The Ar_i defect in rhombohedral Bi2Se3 was studied in DD-RSH-CAM, where its nearest-neighbour Ar–Se distance, charge state 0 equals 3.02 Å.
The reaction Cl* + H* → HCl(g) (recombinative desorption) at two top atoms that face each other across a trough (Ga-Cl and P-H) on otherwise clean GaP(110) surface (simulation cell of area 1.25 nm²) was studied in rev-vdW-DF2//r2SCAN+rVV10 (remark: r2SCAN+rVV10 missed its lab check on barriers; the saddle may be that of another motion), where its barrier height ΔE‡ equals 0.97 eV, its reverse barrier from the adsorbed products equals 0.02 eV and its largest energy rise from any state to any later state along the reaction coordinate, including product desorption equals 1.27 eV.
The reaction La* + 3 Cl* + CH3SH(g) → La vacancy + LaCl2(SCH3)(g) + HCl(g) at a top La atom (originally bonded to 8 Cl) on LaCl3(10-10) (1.96 nm² cell) was studied in rev-vdW-DF2//r2SCAN+rVV10 (remark: r2SCAN+rVV10 missed its lab check on which materials etch), where its ΔE_rxn per atom removed (overall reaction) equals 5.34 eV.
the reaction SiH2Cl2* → SiHCl2* + H* on Si-terminated CoSi2(111) precovered with 2.7 Me-amd per nm² (1.49 nm² cell, Me-amd: N,N'-dimethylacetamidinate) was studied in r2SCAN+rVV10//rev-vdW-DF2 (remark: the same calculation in rev-vdW-DF2 missed its lab check on clean surfaces' barriers; the layer has a lower arrangement that the search missed; any barrier to entering the layer is left out), where its transition-state energy referenced to the vapour-phase reactant equals -0.41 eV.
Within PBEsol on HSE06 geometries, the F_O-La_Zr complex in HfZrO4 in Pc, monoclinic (polar orthorhombic phase, Hf and Zr in alternate (001) planes, charge -1, spin 1/2, on the O site with 1 Hf and 2 Zr at a mean 2.11 Å, about C1 symmetry, nucleus: Hf with 7 O at 2.06 to 2.23 Å, 3.38 Å from the atom with the most spin) (remark: hardly checked against measurements for such a metal; this charge is never the stable one; the isotropic part lacks core polarization) is found to have an isotropic hyperfine coupling constant of ¹⁷⁷Hf of 24.4 MHz and a ¹⁷⁷Hf anisotropic hyperfine parameter b (A∥ = a + 2b) of -1.01 MHz.
The Vac_Sr-H_i complex in tetragonal SrTiO3 (charge -1, Cs symmetry, local vibrational mode: the highest of 2, mainly a stretch of O-H) was studied in RPBE at r2SCAN's lattice (remark: the perfect host has unstable modes in r2SCAN), where its harmonic wavenumber equals 3675 cm^-1.
The C_O-Ta_Zr complex in m-ZrO2 (lowest formation energy configuration for each q) was studied in r2SCAN meta-GGA (remark: not checked against measurements), where its algebraically smallest eigenvalue of Pij, the elastic dipole tensor, in the -1 charge state with EF at the valence-band edge (positive if the crystal expands) equals -1.9 eV, its elastic dipole P_mid (intermediate eigenvalue, positive for outward expansion of the crystal), charge -1, EF = VBM equals 1.6 eV and its P_max(q = -1, EF = E_VBM), largest eigenvalue of the elastic dipole tensor (positive = expansion) equals 5.0 eV.
Within r2SCAN on HSE06 geometries, the Li_Ga-Si_Ga complex in monoclinic Ga2O3 (charge +1, spin 1, on the Ga site with 4 O at a mean 1.84 Å and the Ga site with 4 O at a mean 1.84 Å, about C1 symmetry, nucleus: Si with 4 O at 1.61 to 1.67 Å, part of the defect, 3.52 Å from the atom with the most spin) is found to have an integrated spin magnetization in the atom's Voronoi volume of 0.000 electrons.